HfTa2W3C6 (space group P4mm) by DFT (PBEsol) -> volume per atom 10.7 Å³ per atom
tetragonal YTi$_2$N$_3$ (space group I4/mmm, no. 139) by HSE06 hybrid DFT -> density of electronic states g(E) within roughly 0.2 eV on either side of the Fermi level 0.282 states/eV per atom
orthorhombic TiNiGe (space group Pnma, no. 62), -1% strain applied along the [010] axis by MACE-MPA-0 (machine-learned potential) -> volume per atom 14.1 Å³ per atom
monoclinic GaB$_3$AsBi$_3$ (space group Cm, no. 8) by DFT (PBEsol) -> density of electronic states g(E) within roughly 0.4 eV on either side of the Fermi level 0.056 states/eV per atom, Voigt–Reuss–Hill shear modulus 54.16 GPa, Hill Young's modulus E$_H$ 131.6 GPa, highest Γ-point phonon frequency of the simulation cell 582.6 cm⁻¹, formation energy referenced to the I$\bar{4}$2m phases of Ga$_4$AsBi$_3$ and B$_4$AsBi$_3$ 83.03 meV/atom, isotropic Poisson ratio (VRH) 0.215
orthorhombic ordered Ti$_3$Te$_{0.5}$Se$_{1.5}$ (space group Amm2, no. 38) by rMS-RPBEl (remark: doubtful: it includes the strain energy of another functional's geometry) -> formation energy referenced to the I4/mmm phases of Ti$_3$Te$_2$ and Ti$_3$Se$_2$ 4.545 meV/atom
tetragonal Sc$_3$Cu$_2$Zn (space group P4/mmm, no. 123), +0.5% strain applied along the [110] axis by r2SCAN meta-GGA -> calculated band-gap energy 0.00 eV
rhombohedral HfSnPtSe$_6$ (space group R3, no. 146), -2.4% equibiaxial strain in (0001) by vdW-DF3-opt2 -> calculated direct band gap 1.082 eV
orthorhombic K$_2$PbSb$_2$ (space group Ibam, no. 72) by PET-MAD-S 1.6 (machine-learned potential) -> enthalpy of formation -0.39 eV per atom
tetragonal ZrTe$_4$ (space group P4/mcc, no. 124), at the lattice parameters of TiTe$_4$ by DFT (PBEsol) -> density of electronic states g(E) within roughly 0.2 eV on either side of the Fermi level 0.277 states/eV per atom
monoclinic CsCoSe$_2$ (space group C2/m, no. 12) by DFT (PBEsol) -> volume per atom 22.7 Å³ per atom
rhombohedral ordered Ga$_{0.5}$Al$_{0.5}$P (space group R3m, no. 160), +1.5% equibiaxial strain in (0001) by DFT (PBEsol) -> lowest zone-center optical phonon frequency (negative if imaginary) 90.59 cm⁻¹
rhombohedral PtAl$_3$ (space group R$\bar{3}$m, no. 166) by DFT (PBEsol) -> volume per atom 15.6 Å³ per atom
Al2S3 (space group Cm) by HSE06+D3(BJ) -> volume per atom 18.7 Å³ per atom
monoclinic Ba$_2$Sn$_3$O$_8$ (space group C2/m, no. 12), -1.5% equibiaxial strain in (001) by HISS (remark: without LO-TO splitting) -> maximum zone-center phonon frequency (no LO-TO splitting) 666 cm⁻¹
rhombohedral MoPd$_3$Se$_8$ (space group R$\bar{3}$, no. 148) by r2SCAN meta-GGA -> enthalpy of formation -0.31 eV per atom
LuSbCl6 (space group C2) by HSE06+D3 -> volume per atom 30.6 Å³ per atom